First-principles data

compound, symmetry, theory, Debye temperature Θ_D from the average sound velocity [K]
Cu3Pb, #166, PET-OMat-S (machine-learned potential), 180.1